DFT results

PBEsol run on C40 tantalum disilicide (remark: not checked against measurements) finished: electron-phonon coupling parameter = 0.387, transport electron-phonon coupling constant λtr along a = 0.385, transport electron-phonon coupling constant λtr along c = 0.344, logarithmic mean phonon energy, ω_log = 23.1 meV